InBN2 in Pmmn / LDA / CBM effective mass 0.25 mₑ
Li2TaNbO6 in R3 / r²SCAN (remark: doubtful) / CBM effective mass 1.48 mₑ
Sb<sub>2</sub>S<sub>3</sub>, freestanding sheet, +0.75% biaxial strain in its plane / GGA-PBEsol / CBM effective mass 0.21 mₑ
orthorhombic MgGeN2 in Pna21 / GGA-PBEsol / CBM effective mass 0.24 mₑ
BaGeO<sub>3</sub> in P6<sub>3</sub>mc, hexagonal / GGA-PBE / CBM effective mass 0.36 mₑ
ordered MgS<sub>0.25</sub>Se<sub>0.5</sub>Te<sub>0.25</sub> in P3m1, trigonal / GGA-PBE / CBM effective mass 0.21 mₑ
Ba<sub>3</sub>S<sub>2</sub>Se in P-6m2, hexagonal / GLLB-SC / CBM effective mass 0.60 mₑ
ordered W<sub>0.75</sub>Mo<sub>0.25</sub>Se<sub>1.5</sub>Te<sub>0.5</sub> in P3m1, trigonal, +1.5% biaxial strain in the (0001) plane, other dimensions held / rev-vdW-DF2 (remark: doubtful) / CBM effective mass 0.59 mₑ